Calculated properties

Compound & Case & Method & Remark & Nearest-neighbour Cl–Sb distance, charge state +3 [Å] & Nearest-neighbour Cl–Sb distance, charge state +1 [Å] \\
\hline
antimonselite (Sb$_{2}$Se$_{3}$) & point defect Cl$_\text{i}$ & r2SCAN+rVV10 & the guest may have taken a host atom's site & 2.58 & 2.59 \\